DFT results

Calculations on a (010) thin film of Ba3In2Bi4 (thickness: approx. 7 Å, indexing: ordered cell, substitution: Ga for outermost In) with HSE12s yield an electron affinity of 3.0 eV.
With DFT-PBEsol, we obtain for FePt4Pd (P4/mmm) (remark: without LO-TO splitting) a highest zone-center phonon frequency of 262 cm⁻¹.
Calculations on Pd6AgZn2 (Fmmm) with DFT-PBEsol yield a formation energy of -0.3 eV per atom.
With MACE-MPA-0 (machine-learned potential), we obtain for Sr2ZrTiO6 (I4/m) a volume of 13 Å³ per atom.
With DFT (LDA), we obtain for Mg4RhNi (P4/mmm) (remark: doubtful) a density of states within about 0.2 eV of the Fermi level of 0.389 states/eV per atom.
With DFT (r2SCAN), we obtain for a neutral rubidium vacancy (V_{Rb}) in Rb2CdNiF6 (Fm-3m) (supercell of 30 atoms) (remark: not the ground state) a mean outward shift of the defect site's first shell of neighbours of 0.059 Å and a largest shift of a host atom of 0.092 Å.
With DFT (r2SCAN), we obtain for substitutional lead on the magnesium site (Pb_{Mg}) in MgLaCuGa2 (I-4m2) (on 1 of 5 sublattice sites) a density of states within about 0.4 eV of the Fermi level of 0.391 states/eV per atom.
With GAM, we obtain for Zr2Ir2CoNiAl2 (P-4m2) a net magnetic moment of 0.2 μB per atom.
With DFT (r2SCAN), we obtain for Ag substituting for Mn (11-fold site) in Mn2Ge (P63/mmc) (25% Ag) a density of states within about 0.4 eV of the Fermi level of 0.598 states/eV per atom, a spin polarisation near the Fermi level of -47.97 %, a net spin moment of the cell of 11.65 μB and a largest spin moment on one atom of 4.022 μB.
With DFT-PBEsol, we obtain for NbW2Mo4 (100) (I4mm) (thickness t = 7.9 Å) a work function of 4.1 eV.
With EAM (force field), we obtain for Co3Ni3Cu10 (Cmmm) a transverse speed of sound in a polycrystal of 2.674 km/s and an elastic Debye temperature of 393.2 K.
With MS1, we obtain for CaMgYZn (110) (F-43m) (thickness t = 7.8 Å) a density of states within about 0.2 eV of the Fermi level of 1.082 states/eV per atom.
With MS-PBEl, we obtain for LaAuAs (P3m1) a density of states within about 0.2 eV of the Fermi level of 0.605 states/eV per atom and a mean Fermi velocity of 3.919 10⁵ m/s.
Calculations on substitutional thallium on the lead site (Tl_{Pb}) (site 1 of 2) in red lead (Pb3O4) (Pbam) (8.33% Tl doping) with DFT (r2SCAN) (remark: doubtful) yield a lattice constant a of 6.852 Å and a lattice constant b of 9.942 Å.
With DFT (r2SCAN), we obtain for Pb5Se3Te2 (Immm) a lattice constant a of 4.465 Å, a lattice constant b of 6.341 Å and a lattice constant c of 22.35 Å.
With DFT (r2SCAN), we obtain for neutral ruthenium on the zirconium site (Ru_{Zr}) in Zr4Ru (I4/m) (supercell of 25 atoms) a density of states within about 0.4 eV of the Fermi level of 0.941 states/eV per atom.
Calculations on Sc3Te2S2 (110) (C2/m) (thickness t = 10.7 Å) with HSE12s (remark: doubtful: it includes the strain energy of another functional's geometry) yield a surface energy of 0.6 J/m².
With DFT-PBEsol, we obtain for NbRhP (Pnma) an elastic Debye temperature of 454.8 K.
Calculations on orthorhombic ZnGeN2 (Pna21) with LAK yield a calculated smallest direct gap of 2.612 eV. Experiment gives ZnGeN2 (Pna21) a band gap of 3.4 eV (photoluminescence).
With PBEsol+D3, we obtain for substitutional iodine on the selenium site (I_{Se}) (next to 1 As and 1 Se) in arsenic pentaselenide (As2Se5) (Fdd2) (on 1 of 20 sublattice sites) (remark: doubtful) a net spin moment of the cell of 0.495 μB and a largest spin moment on one atom of 0.105 μB.
Calculations on a neutral calcium vacancy (V_{Ca}) in Ca2Pt4GaSn3 (P-4m2) (30-atom supercell, elemental reference states) with DFT-PBEsol yield a formation energy of 3.3 eV.
With DFT (LDA), we obtain for neutral silicon on the ruthenium site (Si_{Ru}) in LiTaRuSi (F-43m) (32-atom supercell, elemental reference states) (remark: doubtful: it includes the strain energy of another functional's geometry) a formation energy of 5.0 eV.
With PET-OMAD-S (machine-learned potential), we obtain for substitutional gallium on the boron site (Ga_{B}) in AlB2-type zirconium diboride (P6/mmm) (on 1 of 16 sublattice sites) a substitution energy of 2.6 eV.
Calculations on a neutral gallium vacancy (V_{Ga}) (next to 4 As) in In3Ga4P4As3 (R3m) (42-atom supercell, elemental reference states) with PET-OMat-S+D3(BJ) (machine-learned potential) yield a formation energy of 1.8 eV.